DFT results

## InAl5N5As (P3m1), S substituting for N (site 1 of 5), 1 in 15
PBEsol+D3(BJ) results
density of states within about 0.4 eV of the Fermi level: 0.140 states/eV per atom

## Ca2MnPt4Ga3 (P-4m2, no. 115)
PBEsol results
density of states within about 0.4 eV of the Fermi level: 0.453 states/eV per atom
spin polarisation near the Fermi level: -11.67 %
largest spin moment on one atom: 3.706 μB

## TaMoN (P4/nmm, no. 129), lanthanum replacing tantalum (La_Ta), x_La = 12.5%
PBEsol results
density of states within about 0.4 eV of the Fermi level: 0.297 states/eV per atom

## Fe2Co5Ni3 (P3m1, no. 156)
PBEsol results
density of states within about 0.4 eV of the Fermi level: 1.350 states/eV per atom
spin polarisation near the Fermi level: -27.33 %
largest spin moment on one atom: 2.154 μB

## D022 NbAl3 (I4/mmm, no. 139), arsenic replacing niobium (As_Nb), x_As = 20%
HSE12s results
density of states within about 0.4 eV of the Fermi level: 0.176 states/eV per atom

## MgYPt2P2 (P6_3/mmc, no. 194), lutetium replacing yttrium (Lu_Y), site fraction 1/6
PBEsol results
density of states within about 0.4 eV of the Fermi level: 0.357 states/eV per atom

## Ca2Pd4InSb3 (P-4m2, no. 115), neutral calcium on the palladium site (Ca_Pd) (site 2 of 3), periodic cell with 30 atoms
HSEsol results
density of states within about 0.4 eV of the Fermi level: 0.360 states/eV per atom

## Hf4TaNb3N4 (I4mm)
SG4 results
density of states within about 0.4 eV of the Fermi level: 0.480 states/eV per atom
energy of mixing from HfNbN and HfTaN in the P4/nmm structure: -0.170 meV/atom

## La4SnSb2 (I-42d, no. 122)
HSE06 results
density of states within about 0.4 eV of the Fermi level: 0.778 states/eV per atom

## Nb14VSn (P4/mmm, no. 123)
optB88-vdW results
density of states within about 0.4 eV of the Fermi level: 1.167 states/eV per atom

## LaZnC (C2/m, no. 12), gallium replacing zinc (Ga_Zn), site fraction 1/8
r2SCAN+SOC results
density of states within about 0.4 eV of the Fermi level: 0.616 states/eV per atom

## Pd7SnP2Te2 (I4/mmm, no. 139)
AM05 results
density of states within about 0.4 eV of the Fermi level: 0.395 states/eV per atom